According to r2SCAN, Sc2NiRu5B2 (P4/mbm) has a g(E_F) of 0.82 per eV per atom.
According to r2SCAN, Cu8Zn2Al (Immm, orthorhombic) has a g(E_F) of 0.32 per eV per atom.
At the r2SCAN level, La4AgIn (P4/mmm) shows a g(E_F) of 0.78 per eV per atom.
According to r2SCAN, Y4In5Ga2 (P2/m) has a g(E_F) of 0.51 per eV per atom.